DFT results

Calculations on Cu substituting for Si at the (011) twin boundary in MnP-type NiSi (1.51 solute atoms per nm²) with GGA-PBEsol (remark: not checked against measurements; the solute's site lies off the boundary plane) yield a lowest segregation energy relative to the same kind of site in bulk NiSi (negative if bound) of 0.10 eV.